First-principles data

a-Si3N4 with 4.3 NH2/nm² and 4.3 NH/nm², reaction N-H* + SiMe2(C2H4CF3)(NMe2) → N-SiMe2(C2H4CF3)* + HNMe2 (SiMe2(C2H4CF3)(NMe2) = (dimethylamino)dimethyl(3,3,3-trifluoropropyl)silane), 1.16 nm² slab cell, gas phase at 10 Pa | transition-state theory on r2SCAN+rVV10 (remark: this method missed its lab check on sticking probabilities; its edge-sharing tetrahedra may be unusually reactive; one patch of a glass that a learned potential made; the slab has a lower form) | Arrhenius activation energy at 250 °C, relative to the adsorbed state 1.39 eV | log10 of the frequency factor for reaction of the adsorbed molecule in s⁻¹ at 250 °C 11.0 | log10 of the first-order rate constant for reaction of the adsorbed species, in s⁻¹, at 250 °C -2.4 | log10(k_−1/s⁻¹) for the reverse step at 250 °C -3.5 | log10 γ (γ = reaction probability per collision) at 250 °C -13.6
amorphous Si2N2O with 1.7 NH2, 3.4 OH and 3.4 NH per nm², reaction O-H* + SiMe3(NMe2) → O-SiMe3* + HNMe2 (SiMe3(NMe2) = (dimethylamino)trimethylsilane), 1.18 nm² cell, gas at 10 Pa | transition-state theory on ωB97M-V//r2SCAN+rVV10 (remark: r2SCAN+rVV10 missed its lab check on sticking probabilities; its edge-sharing tetrahedra may be unusually reactive; one patch of a glass that a learned potential made; the slab has a lower form) | Arrhenius activation energy at 250 °C, relative to the adsorbed state 0.57 eV | log10 of the first-order rate constant for reaction of the adsorbed species, in s⁻¹, at 250 °C 5.9 | log10(k_−1/s⁻¹) for the reverse step at 250 °C -0.3 | log10 γ (γ = reaction probability per collision) at 250 °C -5.2
amorphous SiO2 with 4.1×10¹⁴ OH/cm², reaction O-H* + Ru(EtCp)2 → O-Ru(EtCp)* + EtCpH (Ru(EtCp)2 = bis(ethylcyclopentadienyl)ruthenium) at a full inhibitor layer of dichlorodimethylsilane (bound by SiMe2Cl2 + H* → SiC2H6Cl* + HCl; 2.8 per nm²), less one molecule per cell,, 1.45 nm² slab cell, gas phase at 10 Pa | transition-state theory on r2SCAN+rVV10 (remark: not checked against measurements; one patch of a glass that a learned potential made; the slab has a lower form; with estimated vibrations) | Arrhenius activation energy at 250 °C, relative to the adsorbed state 2.52 eV | log10 of the frequency factor for reaction of the adsorbed molecule in s⁻¹ at 250 °C 11.1 | log10 of the first-order rate constant for reaction of the adsorbed species, in s⁻¹, at 250 °C -13.2 | log10(k_−1/s⁻¹) for the reverse step at 250 °C 6.5 | Arrhenius activation energy for desorption of the gaseous product at 250 °C 0.77 eV | log10 of the attempt frequency for desorption of the volatile product in s⁻¹ at 250 °C 17.7
hydroxylated monoclinic ZrO2 (-111) surface with a bridging OH density of 4.5 nm⁻², reaction O-H* + Hf(MeCp)2Me(OMe) → O-Hf(MeCp)2Me* + MeOH (Hf(MeCp)2Me(OMe) = methoxo(methyl)bis(methylcyclopentadienyl)hafnium), 1.33 nm² slab cell, gas phase at 10 Pa | transition-state theory on r2SCAN+rVV10 (remark: this method missed its lab check on sticking probabilities; a lower path may exist; includes a rearrangement of the surface) | Arrhenius activation energy at 250 °C, relative to the adsorbed state 0.52 eV | log10 of the frequency factor for reaction of the adsorbed molecule in s⁻¹ at 250 °C 13.6 | log10 of the first-order rate constant for reaction of the adsorbed species, in s⁻¹, at 250 °C 8.5
clean W(110), reaction [C6H17NSi2]H* + Hf(NMe2)4 → [C6H17NSi2]Hf(NMe2)3* + HNMe2 (Hf(NMe2)4 = tetrakis(dimethylamido)hafnium) at a full inhibitor layer of hexamethyldisilazane (bound by SiMe3(NHSiMe3) → Si2C6H18N* + ½ H2; 2.0 per nm²), 1.48 nm² slab cell, gas phase at 10 Pa | transition-state theory on r2SCAN+rVV10 (remark: not checked against measurements; with estimated vibrations) | Arrhenius activation energy at 250 °C, relative to the adsorbed state 0.60 eV | log10 of the frequency factor for reaction of the adsorbed molecule in s⁻¹ at 250 °C 8.5 | log10 of the first-order rate constant for reaction of the adsorbed species, in s⁻¹, at 250 °C 2.8 | log10(k_−1/s⁻¹) for the reverse step at 250 °C 4.7 | log10 γ (γ = reaction probability per collision) at 250 °C -11.0
clean Co(0001), reaction Ru(tmm)(CO)3 → Ru(tmm)(CO)2* + CO* (Ru(tmm)(CO)3 = tricarbonyl(trimethylenemethane)ruthenium) at a full inhibitor layer of (dimethylamino)trimethylsilane (bound by SiMe3(NMe2) → SiC5H14N* + ½ H2; 2.0 per nm²), 1.47 nm² slab cell, gas phase at 10 Pa | transition-state theory on optB88-vdW//r2SCAN+rVV10 (remark: not checked against measurements; from a constrained structure, not a true saddle; the inhibitors move aside, over an unknown barrier; the top may be a constrained point on the way into the layer; with estimated vibrations) | Arrhenius activation energy at 250 °C, relative to the adsorbed state 0.36 eV | log10 of the first-order rate constant for reaction of the adsorbed species, in s⁻¹, at 250 °C 8.2 | log10(k_−1/s⁻¹) for the reverse step at 250 °C -2.9 | log10 γ (γ = reaction probability per collision) at 250 °C -2.2
amorphous Al2O3 with 7.2×10¹⁴ OH/cm², reaction O-H* + WCl5 → O-WCl4* + HCl at a full inhibitor layer of acetic acid (bound by AcOH + OH* → C2H3O2* + H2O; 5.4 per nm²), less one molecule per cell,, 1.11 nm² slab cell, gas phase at 10 Pa | transition-state theory on HSE06-D3(BJ)//r2SCAN+rVV10 (remark: not checked against measurements; from a constrained structure, not a true saddle; one patch of a glass that a learned potential made; the reference layer relaxed to a lower form; the slab has a lower form; with estimated vibrations) | Arrhenius activation energy at 400 °C, relative to the adsorbed state 3.11 eV | log10 of the first-order rate constant for reaction of the adsorbed species, in s⁻¹, at 400 °C -9.4 | log10 γ (γ = reaction probability per collision) at 400 °C -15.8
H-passivated Ge(100)-2×1 with each dimer atom bonded to one H, reaction Ge-H* + SiMe3(NMe2) → Ge-SiMe3* + HNMe2 (SiMe3(NMe2) = (dimethylamino)trimethylsilane), 1.28 nm² slab cell, gas phase at 10 Pa | transition-state theory on r2SCAN+rVV10 (remark: this method missed its lab check on sticking probabilities) | Arrhenius activation energy at 250 °C, relative to the adsorbed state 0.99 eV | log10 of the frequency factor for reaction of the adsorbed molecule in s⁻¹ at 250 °C 11.0 | log10 of the first-order rate constant for reaction of the adsorbed species, in s⁻¹, at 250 °C 1.4 | log10(k_−1/s⁻¹) for the reverse step at 250 °C 2.2 | log10 γ (γ = reaction probability per collision) at 250 °C -11.9
amorphous Ta2O5 with 4.7×10¹⁴ OH/cm², reaction O-H* + HfCp2Cl2 → O-Hf(C5H5)2Cl* + HCl (HfCp2Cl2 = dichlorobis(cyclopentadienyl)hafnium), 1.27 nm² slab cell, gas phase at 10 Pa | transition-state theory on rev-vdW-DF2//r2SCAN+rVV10 (remark: this method missed its lab check on sticking probabilities; one patch of a glass that a learned potential made; the slab has a lower form; with estimated vibrations) | Arrhenius activation energy at 250 °C, relative to the adsorbed state 0.55 eV | log10 of the first-order rate constant for reaction of the adsorbed species, in s⁻¹, at 250 °C 6.1 | log10(k_−1/s⁻¹) for the reverse step at 250 °C 10.8 | log10 γ (γ = reaction probability per collision) at 250 °C -1.0
clean Mo(110), reaction MoCl5 → MoCl4* + Cl* at a full inhibitor layer of phenol (bound by phenol → C6H5O* + ½ H2; 2.6 per nm²), 1.54 nm² slab cell, gas phase at 10 Pa | transition-state theory on rev-vdW-DF2//r2SCAN+rVV10 (remark: not checked against measurements; each molecule is taken to wait as the bound ion; the adsorbed precursor is ionized, so this holds only at about one per cell; with estimated vibrations) | Arrhenius activation energy at 400 °C, relative to the adsorbed state 0.72 eV | log10 of the first-order rate constant for reaction of the adsorbed species, in s⁻¹, at 400 °C 6.6 | log10 of the gross forward rate per site in s⁻¹ at 400 °C, not corrected for the reverse reaction 2.0
TiN(100) (clean surface), reaction [C4H7O]* + Ru(tmm)(CO)3 → [C4H7O]Ru(tmm)(CO)2* + CO (Ru(tmm)(CO)3 = tricarbonyl(trimethylenemethane)ruthenium) at a full inhibitor layer of butanal (bound by butanal → C4H7O* + ½ H2; 5.6 per nm²), 1.78 nm² slab cell, gas phase at 10 Pa | transition-state theory on r2SCAN+rVV10 (remark: not checked against measurements; an unconfirmed saddle; its electronic state is in doubt; with estimated vibrations) | Arrhenius activation energy at 250 °C, relative to the adsorbed state 2.84 eV | log10 of the frequency factor for reaction of the adsorbed molecule in s⁻¹ at 250 °C 11.3 | log10 of the first-order rate constant for reaction of the adsorbed species, in s⁻¹, at 250 °C -16.1
amorphous HfO2 with 6.7×10¹⁴ OH/cm², reaction O-H* + HfCl4 → O-HfCl3* + HCl at a full inhibitor layer of butylphosphonic acid (bound by BuPO3H2 + OH* → PC4H10O3* + H2O; 3.3 per nm²), less one molecule per cell,, 1.19 nm² slab cell, gas phase at 10 Pa | transition-state theory on r2SCAN+rVV10 (remark: not checked against measurements; an unconfirmed saddle; one patch of a glass that a learned potential made; with estimated vibrations) | Arrhenius activation energy at 250 °C, relative to the adsorbed state 0.23 eV | log10 of the frequency factor for reaction of the adsorbed molecule in s⁻¹ at 250 °C 13.1 | log10 of the first-order rate constant for reaction of the adsorbed species, in s⁻¹, at 250 °C 10.9 | log10 γ (γ = reaction probability per collision) at 250 °C 0.0
amorphous TiO2 with 4.1 OH per nm², reaction C5H7O2* + H2 → Hacac + H* at a full inhibitor layer of acetylacetone (enol) (bound by Hacac + OH* → C5H7O2* + H2O; 2.0 per nm²), 1.46 nm² cell, gas at 10 Pa | transition-state theory on HSE06-D3(BJ)//r2SCAN+rVV10 (remark: r2SCAN+rVV10 missed its lab check on layers' densities and losses; one patch of a glass that a learned potential made) | Arrhenius activation energy at 250 °C, relative to the adsorbed state 1.55 eV | log10 of the first-order rate constant for reaction of the adsorbed species, in s⁻¹, at 250 °C -3.6 | log10(k_−1/s⁻¹) for the reverse step at 250 °C 13.0 | Arrhenius activation energy for desorption of the gaseous product at 250 °C 0.67 eV | log10 of the first-order rate constant for desorption of the gaseous product in s⁻¹ at 250 °C 11.6 | log10 γ (γ = reaction probability per collision) at 250 °C -17.7
amorphous WO3 with 4.1 OH per nm² (a model of tungsten's native oxide), reaction O-H* + HfCl4 → O-HfCl3* + HCl at a full inhibitor layer of acetic acid (bound by AcOH + OH* → C2H3O2* + H2O; 3.4 per nm²), less one molecule per cell,, 1.46 nm² cell, gas at 10 Pa | transition-state theory on rev-vdW-DF2//r2SCAN+rVV10 (remark: not checked against measurements; a structure isn't fully relaxed; one patch of a glass that a learned potential made; with estimated vibrations) | Arrhenius activation energy at 250 °C, relative to the adsorbed state 0.89 eV | log10 of the first-order rate constant for reaction of the adsorbed species, in s⁻¹, at 250 °C 4.5
Si(100)-(2×1), with one H on each dimer atom, reaction Si-H* + Si2H6 → Si-SiH3* + SiH4, 1.18 nm² cell, gas at 10 Pa | transition-state theory on rev-vdW-DF2//r2SCAN+rVV10 (remark: this method missed its lab check on sticking probabilities) | Arrhenius activation energy at 250 °C, relative to the adsorbed state 2.08 eV | log10 of the first-order rate constant for reaction of the adsorbed species, in s⁻¹, at 250 °C -7.6 | log10(k_−1/s⁻¹) for the reverse step at 250 °C -9.9 | log10 γ (γ = reaction probability per collision) at 250 °C -20.8
clean Ru(0001), reaction Ru(tmm)(CO)3 → Ru(tmm)(CO)2* + CO* (Ru(tmm)(CO)3 = tricarbonyl(trimethylenemethane)ruthenium) at a full inhibitor layer of bis(dimethylamino)dimethylsilane (bound by SiMe2(NMe2)2 → SiC6H17N2* + ½ H2; 1.9 per nm²), less one molecule per cell,, 1.57 nm² slab cell, gas phase at 10 Pa | transition-state theory on rev-vdW-DF2//r2SCAN+rVV10 (remark: not checked against measurements; from a constrained structure, not a true saddle; with estimated vibrations) | Arrhenius activation energy at 250 °C, relative to the adsorbed state 0.09 eV | log10 of the first-order rate constant for reaction of the adsorbed species, in s⁻¹, at 250 °C 12.2 | log10(k_−1/s⁻¹) for the reverse step at 250 °C 10.7 | log10 of the gross forward rate per site in s⁻¹ at 250 °C, not corrected for the reverse reaction 4.2
Cu native-oxide surrogate, Cu2O(100) with 5.6 bridging OH per square nanometer, reaction O-H* + Ru(acac)2(CO)2 → O-Ru(acac)(CO)2* + Hacac (Ru(acac)2(CO)2 = bis(acetylacetonato)dicarbonylruthenium), 1.43 nm² slab cell, gas phase at 10 Pa | transition-state theory on optB88-vdW//r2SCAN+rVV10 (remark: r2SCAN+rVV10 missed its lab check on sticking probabilities; a higher saddle may lie on the way; an unconfirmed saddle; from a constrained structure, not a true saddle) | Arrhenius activation energy at 250 °C, relative to the adsorbed state 1.15 eV | log10 of the first-order rate constant for reaction of the adsorbed species, in s⁻¹, at 250 °C 0.5 | log10(k_−1/s⁻¹) for the reverse step at 250 °C 3.8 | log10 γ (γ = reaction probability per collision) at 250 °C -8.6
2×1 reconstruction of the Si0.5Ge0.5 (100) surface terminated with one chlorine per dimerized atom, reaction Cl* + SiH3Me → H* + SiH2MeCl (SiH3Me = methylsilane), 1.22 nm² slab cell, gas phase at 10 Pa | transition-state theory on ωB97M-V//r2SCAN+rVV10 (remark: r2SCAN+rVV10 missed its lab check on sticking probabilities; one random arrangement of the alloy) | Arrhenius activation energy at 250 °C, relative to the adsorbed state 1.20 eV | log10 of the first-order rate constant for reaction of the adsorbed species, in s⁻¹, at 250 °C -0.5 | log10(k_−1/s⁻¹) for the reverse step at 250 °C -2.4 | log10 γ (γ = reaction probability per collision) at 250 °C -13.9
clean Cu(111), reaction MoO2Cl2 → MoO2Cl* + Cl* at a full inhibitor layer of ethanol (bound by EtOH → C2H5O* + ½ H2; 4.7 per nm²), less one molecule per cell,, 1.48 nm² slab cell, gas phase at 10 Pa | transition-state theory on optB88-vdW//r2SCAN+rVV10 (remark: not checked against measurements; the inhibitors move aside, over an unknown barrier; with estimated vibrations) | Arrhenius activation energy at 400 °C, relative to the adsorbed state 0.20 eV | log10 of the first-order rate constant for reaction of the adsorbed species, in s⁻¹, at 400 °C 11.7 | log10(k_−1/s⁻¹) for the reverse step at 400 °C 11.5 | log10 of the gross forward rate per site in s⁻¹ at 400 °C, not corrected for the reverse reaction 4.2